First-principles data

r²SCAN gives FeCu5Ga2 (P4/mmm) an unscreened free-electron (Drude) plasma energy of 6.93 eV, a lowest principal unscreened plasma frequency of 6.41 eV, an energy of the lowest plasmon mode of 15.32 eV, a plasmonic quality factor −ε1/ε2 at 633 nm of 0.68, a total solar absorptance of an opaque surface of 30 % and a light transmittance τv of a 10 nm layer of 25 %.

r²SCAN predicts that U2RuC2 (I4/mmm) has an unscreened free-electron (Drude) plasma energy of 2.90 eV, a lowest principal unscreened plasma frequency of 0.65 eV, an energy of the lowest plasmon mode of 17.17 eV, a total solar absorptance of an opaque surface of 42 %, a light transmittance τv of a 10 nm layer of 20 % and a width of the hyperbolic region of 0.00 eV.

r²SCAN predicts that orthorhombic Zr2Rh3Pt3 (No. 47) has an unscreened free-electron (Drude) plasma energy of 5.00 eV, a lowest principal unscreened plasma frequency of 4.69 eV, an energy of the lowest plasmon mode of 12.99 eV, a total solar absorptance of an opaque surface of 43 %, a light transmittance τv of a 10 nm layer of 15 % and a width of the hyperbolic region of 0.00 eV.

r2SCAN+rVV10 gives rhombohedral In3Sn3Se8 (No. 166) an unscreened free-electron (Drude) plasma energy of 2.30 eV, a lowest principal unscreened plasma frequency of 2.06 eV, an energy of the lowest plasmon mode of 0.82 eV, an optical transparency window width ΔE above the plasmon of 0.00 eV, a total solar absorptance of an opaque surface of 68 % and a light transmittance τv of a 10 nm layer of 49 %.